## trigonal Cr5S6, Cr and S on each other's sites, charge: 0
DFT (r2SCAN) results
remark: ends as another defect, in which an exchanged atom lies far from the site that it was given
formation energy of a close antisite pair: 5.50 eV

## In2Ti5N3 in R-3m, (01-12) surface, ending in In over Ti, Ti, N and TiN
DFT (r2SCAN) results
workfunction: 3.66 eV